Simulation summary

* rhodium thermal ALD on Rh(211), metal precursor [RhCl(CO)2]2, co-reactant O2, doses: 10 Pa for 2 s then 100 Pa for 10 s, with 5 s purges: a mean-field microkinetic model on RPBE//rev-vdW-DF2 (worse than guessing on published processes) (remark: this model missed its lab check; every site acts as a step edge in the model; the model has no sink for the precursor's carbon, so any that stays limits growth; saturation is unsure, as dense layers rebuild the surface; unlimited, CVD-like growth from an endless supply of gas; the outcome rests on a by-product's vapour pressure, which is very unsure) net growth per cycle (GPC) of Rh at 400 °C 11000 atoms/nm²